Ca2LaZn [P4mm] by DFT-r2SCAN -> volume 33.8 Å³/atom